Simulation summary

Within r²SCAN, Be1 Li3 Na3 S4 (No. 186) is found to have a K0 of 41 GPa.
Within r²SCAN, B2 Ge1 O4 (No. 40) is found to have a K0 of 152 GPa.
Dy3ThRu3 (R3m) was studied in r²SCAN, where its K0 equals 106 GPa.
As1 Ga3 S3 (No. 7) was studied in r²SCAN+rVV10, where its K0 equals 49 GPa.
Within r²SCAN, B4 Bi2 O10 Sr1 (No. 2) is found to have a K0 of 59 GPa.
Ba2LaCeTi2N6 (P21) was studied in r²SCAN, where its K0 equals 91 GPa.
Ge24 H1 N31 (No. 160) was studied in r²SCAN, where its K0 equals 231 GPa.
Within r²SCAN, As1 In1 O6 Si1 (No. 149) is found to have a K0 of 211 GPa.